| compound | space group | functional | As NQCC (absolute value) [MHz] | highest As NQR frequency [MHz] |
|---|---|---|---|---|
| SbAs2Se6 | C2/c | r2SCAN+rVV10 | 68.0 | 34.2 |